Simulation summary

A missing N atom paired with a substitutional C impurity at the N site (V_N–C_N) in h-boron nitride (lattice parameters fixed at measured values, defect charge +1, total spin 1/2, approximate point group Cs) was studied in HSE06 hybrid DFT, where its total spin population on the B atoms equals 0.14 electrons, its total spin population on the C atoms equals 0.60 electrons and its total spin population on the N atoms equals 0.27 electrons.